Simulation summary

With scalar-relativistic MP2, we obtain for a pair of neutral Cr and Pb atoms in vacuum (lowest state found, head-on (180° c.m. scattering), c.m. energies) (remark: not checked against measurements; less sure, as one determinant describes the pair poorly) a distance of closest approach (at 3000 eV) of 0.4732 Å.